KScPuCl₆ [No. 163] was studied in r2SCAN+U, where its nearest-neighbour bond length d(Sc–Cl) equals 2.52 Å, its nearest-neighbour bond length d(Pu–Cl) equals 2.84 Å and its nearest-neighbour bond length d(K–Cl) equals 3.14 Å.

Li₂Ba₂Pb₇(P₄O₁₃)₂(P₂O₇)₂ [No. 2] was studied in r²SCAN, where its nearest-neighbour bond length d(P–O) equals 1.49 Å, its nearest-neighbour bond length d(Li–O) equals 1.90 Å, its nearest-neighbour bond length d(Pb–O) equals 2.38 Å and its nearest-neighbour bond length d(Ba–O) equals 2.71 Å.

Within r²SCAN, MnRhZn₆ [No. 187] is found to have a nearest-neighbour bond length d(Mn–Zn) of 2.66 Å, a nearest-neighbour bond length d(Rh–Zn) of 2.67 Å and a shortest Zn–Zn distance of 2.67 Å.

CsBaAcCl6 [P-31c] was studied in r2SCAN+rVV10, where its nearest-neighbour bond length d(Ac–Cl) equals 2.89 Å, its nearest-neighbour bond length d(Ba–Cl) equals 3.06 Å and its nearest-neighbour bond length d(Cs–Cl) equals 3.44 Å.